Calculated properties

compound & space group & case & functional & remark & result \\
\hline
am-InGaZnO$_{4}$ & - & In atom (neighbours O at 2.01, 2.03, 2.17, 2.18 and 2.48 Å; nearest metal Ga at 3.03 Å), defect-free, quenched sample 4 & DFT-r2SCAN & not checked against measurements; a learned potential made the glass & In 1s binding energy shift in the initial-state approximation, relative to the In mean in the pristine film -0.07 eV \\
amorphous SiO$_{2}$ film surface with an areal OH density of 4.1/nm² & - & reaction C7H18NO2Si* + H* → C3H9N + C4H10O2Si* at a full inhibitor layer of (3-aminopropyl)triethoxysilane (bound by APTES + H* → SiC7H18NO2* + C2H6O; 1.4 per nm²), 1.45 nm² cell & transition-state theory on rev-vdW-DF2//r2SCAN+rVV10 & r2SCAN+rVV10 missed its lab check on layers' densities and losses; a higher saddle may lie on the way; one patch of a glass that a learned potential made; the saddle covers only part of the step; the slab has a lower form & E$_{a}$(forward, 250 °C) in the Arrhenius rate law 2.38 eV; log10 of the forward rate constant in s⁻¹ at 250 °C -8.8; lg(k$_{rev}$/s⁻¹), T = 250 °C -4.4 \\
AlMe3 adsorbed on bare α-Al2O3(0001) & - & coverage 0.73 per nm², reacted: split into AlCH3 (on O) and 2 × CH3 (on Al), 2 Al-C bonds opened & RPBE-D3//r2SCAN+rVV10 & not checked against measurements; counts from the monomer, though the vapour can be largely dimers; other products may be lower & E$_{ads}$ for reactive adsorption from the gas phase (negative if exothermic) -4.04 eV \\
nitrogen incorporated in place of oxygen in an amorphous oxide of In, Ga and Zn in the atomic ratio 1:1:2 & - & at an O site originally bonded to Ga at 1.83 Å, Zn at 1.95 Å, Zn at 1.97 Å, Zn at 2.05 Å & DFT-r2SCAN & a learned potential made the glass; not checked against measurements, and a related check on crystals missed; one site in one model & transition level ε(+/-) measured from the VBM 0.22 eV \\
Ru & P63/mmc & free-standing 3.05 nm thick (10-10) film, 26 atomic layers, both faces Ru-terminated and cut 0.78 Å above the next layer & DFT-r2SCAN & not checked against measurements; magnetic here, unlike the bulk, perhaps spuriously & E − E$_{bulk}$ per atom at 0 K 0.176 eV per atom; excess energy per unit nominal surface area at 0 K 3.18 J m-2 \\
CH$_{3}$C(O)O* + O* → CH$_{2}$C(O)O* + OH* on Mo(321) & - & - & rev-vdW-DF2 & this method missed its lab check & reaction barrier referenced to the separately adsorbed reactants 1.22 eV \\
the Σ51 (551)[1-10] symmetric tilt grain boundary in diamond-cubic Si & - & - & DFT-HSE06 & from thin grains and few k-points, so it can be tenths of an eV off & calculated energy gap 1.04 eV; highest occupied state energy referenced to the bulk valence-band maximum -0.01 eV; lowest empty level referenced to the bulk CBM -0.11 eV \\
[CrO$_{3}$(O$_{2}$)]²⁻ anion in water & - & tetrahedral, singlet, ligand bound by 1 O; ligand, in any protonation state: peroxide & ωB97M-V/SMD//B3LYP-D4 with no outer waters & - & energy of the highest occupied molecular orbital -8.229 eV; LUMO energy (may be a diffuse state) -0.068 eV; continuum solvation free energy ΔG$_{solv}$ -925.2 kJ mol⁻¹; μ (center-of-mass origin) 4.93 D \\
pristine RuAl (110) facet & - & surface Ru atom (bonded to H, 6 Al and 4 Ru; level with the adsorbate-free surface's top heavy atom) beside reacted SiHCl3 (split into Cl2Si (on Ru), H (on Ru) and Cl (on Al and Ru)), coverage 1.00 per nm² & RPBE ΔSCF on r2SCAN+rVV10 geometries & its lab check passed, but had no case like this; other products may be lower & XPS chemical shift of Ru 3d5/2 from the substrate component -0.07 eV \\
gas-phase reaction LaCl3(PH3) → LaCl3 + PH3 & - & - & ωB97M-V//PBE0-D3(BJ) & not checked against measurements & bond dissociation enthalpy (BDE) at 298 K 62.2 kJ mol⁻¹; ΔG (298 K, 1 bar) 22 kJ mol⁻¹; ΔG (500 K, 1 bar) -7 kJ mol⁻¹; ΔG (700 K, 1 bar) -35 kJ mol⁻¹ \\
bare Cu(110) following oxygen adsorption, 2.8 × 10¹⁴ cm⁻² O added & - & removal of one surface atom as Cu(g), 0.72 nm² cell & rev-vdW-DF2//r2SCAN+rVV10 & not checked against measurements; a rebuilt layer, which a real surface needn't reach; an upper bound & removal energy at the easiest site found, with any ligands taken from the surface 3.70 eV \\
removal of OH from gaseous ZnH(OH) to leave ZnH & - & - & ωB97M-V//ωB97X-D3(BJ) & not checked against measurements & BDE at 0 K 4.34 eV \\
Al1 C1 Ti2 & P6$_{3}$/mmc & Ag diffusion by exchange with a vacancy, on Al's site, paired with a vacancy of Al & optB86b-vdW on r2SCAN geometries & not checked against measurements; activation energies built on it missed their lab check & in-plane migration barrier, (001) plane 0.83 eV; highest saddle-point energy for solute jumps, relative to the most stable solute–vacancy pair 0.32 eV \\
an isolated pair of neutral Fe and Sr atoms & - & lowest electronic state found, relative to the separate atoms & scalar-relativistic CCSD(T) & not checked against measurements & interaction energy at a separation of 1 Å 105.6 eV; interaction energy at a separation of 1.1 Å 65.24 eV; interaction energy at a separation of 1.2 Å 40.89 eV; interaction energy at a separation of 1.3 Å 25.80 eV; interaction energy at a separation of 1.4 Å 16.46 eV; interaction energy at a separation of 1.5 Å 10.78 eV \\
clean tungsten (110) surface & - & reaction MoCl5 → MoCl4* + Cl* at a full inhibitor layer of thiophene (bound by thiophene → C4H4S*; 2.7 per nm²), less one molecule per cell,, 1.48 nm² cell, gas at 10 Pa & transition-state theory on optB88-vdW//r2SCAN+rVV10 & not checked against measurements; with estimated vibrations & lg(r$_{net}$ / s⁻¹) per site, competing pathways excluded, T = 250 °C 4.1; lg(r$_{net}$ / s⁻¹) per site, competing pathways excluded, T = 400 °C 4.1; lg(r$_{net}$ / s⁻¹) per site, competing pathways excluded, T = 550 °C 4.0 \\
gas-phase addition MoO2(acac)2 + SiH4 → MoH(O)(SiH3O)(acac)2 & - & acac: acetylacetonate & ωB97M-V//ωB97X-D3(BJ) & not checked against measurements & enthalpy of reaction at 298 K -22.9 kJ mol⁻¹; free enthalpy of reaction Δ$_{r}$G at 100 °C and 1 bar 33.7 kJ mol⁻¹; free enthalpy of reaction Δ$_{r}$G at 200 °C and 1 bar 49.3 kJ mol⁻¹; free enthalpy of reaction Δ$_{r}$G at 300 °C and 1 bar 64.9 kJ mol⁻¹; free enthalpy of reaction Δ$_{r}$G at 400 °C and 1 bar 80.4 kJ mol⁻¹ \\